First-principles data

The Cd-F pair (CdGa–FN) in GaN (charge -1, atom: Ga with 1 F at 1.88 Å and 3 N at 1.90 to 1.92 Å, 1.9 Å from the defect) was studied in r²SCAN, where its net Bader charge on Ga in the ground state equals 1.67 e and its change in Ga Bader charge relative to the perfect crystal equals 0.06 e.